Simulation summary

MS-B86bl gives the point defect Re_In in delafossite AgInO₂ (#166) (1/7 substitution) (remark: doubtful: the moment doesn't fit the electron count, so bands are partly filled on this k-mesh) a total spin magnetic moment of the cell of 3.024 Bohr magnetons and a largest local magnetic moment (spin contribution) of 2.395 Bohr magnetons.
HSE06 hybrid DFT gives the (101) tetragonal Zr₅VRu₄ surface (#123) (12.7 Å thick) (remark: doubtful) an electron work function of 3.71 eV.
r2SCAN meta-GGA gives the point defect Mn_Ni in rhombohedral CoNi₂Sn₄ (#166) (1/8 substitution) (remark: doubtful) a density of states within about 0.4 eV of the Fermi energy of 0.487 states/eV per atom, a total spin magnetic moment of the cell of 0.017 Bohr magnetons and a largest local magnetic moment (spin contribution) of 3.359 Bohr magnetons.
HSE06 hybrid DFT gives tetragonal CuMnTe₂ (#115) a largest local magnetic moment (spin contribution) of 4.463 Bohr magnetons.